HgCl2 (Pnma): calculated and measured properties

Formation energy
- calculated, LAK: -0.81 eV/atom
- calculated, PET-OMat (a learned potential that was trained on PBE), at its own relaxed structure and not DFT's: -0.595 eV/atom
- calculated, MS2: -0.655 eV/atom
- calculated, HSE06: -0.738 eV/atom
- calculated, r2SCAN, corrected for spin-orbit coupling: -0.795 eV/atom
- calculated, PET-MAD (a learned potential that was trained on r2SCAN), at its own relaxed structure and not DFT's: -0.795 eV/atom
- calculated, SCAN: -0.761 eV/atom
- calculated, HSEsol: -0.734 eV/atom
- calculated, rev-vdW-DF2: -0.732 eV/atom
- calculated, r2SCAN-L: -0.758 eV/atom
- calculated, LDA: -0.768 eV/atom
- calculated, PBE+D3: -0.729 eV/atom
- calculated, r2SCAN+D3(BJ): -0.801 eV/atom
- calculated, r2SCAN: -0.796 eV/atom
- lab: -224.3 kJ/mol, or -0.7749 eV/atom (formation enthalpy, orthorhombic)
- lab: -55 kcal/mol, or -0.795 eV/atom (formation enthalpy, HgCl2 type, 298 K)

Cohesive energy
- calculated, r2SCAN+rVV10: 1.97 eV/atom
- calculated, RPA, on the r2SCAN+rVV10 structure: 1.66 eV/atom
- calculated, r2SCAN: 1.81 eV/atom
- lab: 529 kJ/mol, or 1.828 eV per atom (298 K)

Static dielectric constant
- calculated, r2SCAN+rVV10: 7.5
- lab: 6.52
- lab: 6.5 (298 K, at 1 THz)